Formula	Symmetry	System	Functional	Remark	Result	experiment
bcc gold(110)	-	d_slab = 4.7 Å	EAM (force field)	-	surface energy 1.24 J/m²	Au (Fm-3m): mean surface energy = 1.41 J/m² (at melting point, in vacuum, zero creep)
HfNbC2	Pmmn	(010) surface, 4.6 Å film	GGA-PBE	-	density of states within about 0.2 eV of the Fermi level 0.411 states/eV per atom	-
cubic BAs	F-43m	(110) surface, 5.1 Å film	GGA-PBE	-	surface energy 1.49 J/m²	-
orthorhombic ordered Zr₀.₅Ti₀.₅O₂(100)	Pmn2₁	d_slab = 7.8 Å	HSE03	-	electron affinity 3.01 eV	-
trigonal PdPtRb₄C₄	P3̄m1	-	PBE0@PBE	-	theoretical smallest direct gap 3.035 eV	-
InAlO3	R3c	(11-20) surface, 7.8 Å film	r²SCAN	-	theoretical smallest direct gap 2.374 eV	-
hexagonal ordered Sn₁.₅Si₁.₅N₄	P6̄	point defect S(N) (next to 3 Si), 1-in-16 replacement	DFT-LDA	doubtful	net spin moment of the cell 0.000 μB; largest spin moment on one atom 0.000 μB	-
Mo3Se4S2	-	sheet	HSE	doubtful: it includes the strain energy of another functional's geometry	energy of mixing from MoSe2 and MoS2 as such sheets -1.416 meV/atom	-
Ti3VWSi3	P6322	-	PET-MAD-S 1.6 (machine-learned potential)	-	shear modulus (Hill average) 105.5 GPa; Young's modulus (Hill average) 260.8 GPa; highest zone-centre vibration of the computed cell 441.9 cm⁻¹; energy of mixing from Ti3V2Si3 and Ti3W2Si3 in the P63/mcm structure -12.12 meV/atom; Poisson's ratio (Hill average) 0.236; longitudinal speed of sound in a polycrystal 6.829 km/s	-
monoclinic Al₄Ga₂PAs₅	Cm	neutral point defect As(Al) (site 4 of 4), vs. pure elements, 36 atoms/cell	AM05	doubtful: it includes the strain energy of another functional's geometry	formation energy 2.14 eV	-
orthorhombic WTaSi₄	Cmmm	neutral point defect Si(W), vs. pure elements, 36 atoms/cell	r²SCAN	-	formation energy 4.25 eV	-
indium nitride (InN)	-	point defect Hg(In), 1-in-18 replacement	r²SCAN	-	substitution energy 3.75 eV	-
orthorhombic ordered Sn₀.₂₅Si₀.₇₅(100)	Pmma	7.9 Å slab, dangling bonds saturated with H	RPBE	-	electron affinity 3.59 eV	-
CuFe	R-3m	(11-20) surface, 8.7 Å film	GGA-PBEsol	-	surface energy 2.27 J/m²	-
monoclinic ordered Ge₀.₅Si₀.₅O₂(001)	P2₁/c	d_slab = 7.1 Å	RPBE	doubtful: it includes the strain energy of another functional's geometry	surface energy 0.98 J/m²	-
monoclinic ScInO₃	C2/m	-	GGA-PBE	-	theoretical smallest direct gap 2.801 eV	-
orthorhombic Zn₃S₂Se	Imm2	-	DFT-LDA	-	volume 19.4 Å³ per atom	-
fluorite-type CoSi2	Fm-3m	Pt substituting for Co, 1 in 8	GGA-PBE	-	lattice constant a 5.412 Å; mean distance from the doped site to its 8 nearest neighbours 2.475 Å; change in volume per atom 2.992 %	-
spinel CdCr2S4	Fd-3m	Pt substituting for Cr, 25% Pt	GGA-PBEsol	doubtful: the moment doesn't fit the electron count, so bands are partly filled on this k-mesh	net spin moment of the cell 8.193 μB; largest spin moment on one atom 2.583 μB	-
orthorhombic nickel germanide(100)	-	d_slab = 10.6 Å	DFT-LDA	-	surface energy 2.26 J/m²	-
monoclinic SnSe₂O₆	P2₁/c	-	GGA-PBE	doubtful: it includes the strain energy of another functional's geometry	formation energy -1.02 eV per atom	-
In3As2Sb	I-4m2	(100) surface, 4.4 Å film	PET-OMat-S (machine-learned potential)	-	surface energy 0.34 J/m²	-
tetragonal barium iron tantalate (Ba₂FeTaO₆)	P4/mmm	-	GGA-PBE	doubtful: the average over energy may be far from the value at the Fermi level itself, and can even change the other way	density of states within about 0.4 eV of the Fermi level 0.193 states/eV per atom; spin polarisation near the Fermi level -47.46 %	-
MnCoPd2	Pmmm	(110) surface, 8.9 Å film	GGA-PBE	-	density of states within about 0.2 eV of the Fermi level 0.995 states/eV per atom; spin polarisation near the Fermi level -65.67 %; largest spin moment on one atom 3.966 μB	-
trigonal K₃SO₂	P3	-	DFT-LDA	-	hole mass (harmonic mean over directions) 2.338 m_e	-
orthorhombic NiCoGeSi(010)	Pmc2₁	d_slab = 17.7 Å	MACE-MPA-0 (machine-learned potential)	-	surface energy 1.97 J/m²	-
triclinic SnGe₃Si₈	P1	point defect B(Si) (site 2 of 8), 1-in-16 replacement	GFN1-xTB (tight binding)	-	theoretical gap between filled and empty levels 0.000 eV	-
orthorhombic ordered W₀.₂₅Mo₀.₇₅SeTe	Imm2	neutral point defect Teᵢ, periodic cell with 24 atoms	DFT-LDA	-	theoretical widest gap near the Fermi level 0.344 eV; theoretical gap between filled and empty levels 0.344 eV	-
tetragonal ordered Mg₀.₅Zn₀.₅F₂	I4₁md	-	GGA-PBEsol	-	volume 11.3 Å³ per atom	-
orthorhombic ordered Hf₀.₅Ti₀.₅NiSn(110)	Pmn2₁	d_slab = 3.8 Å	GGA-PBE	-	ionization potential 4.27 eV	-
cinnabar mercury telluride(101̄0)	-	d_slab = 14.3 Å	GGA-PBEsol	-	ionization potential 4.90 eV	HgTe (F-43m): ionisation energy = 5.5 eV (photoelectric threshold)
tetragonal Tl₃SiF₇	P4/mbm	-	RPBE	doubtful	hole mass (harmonic mean over directions) 1.208 m_e	-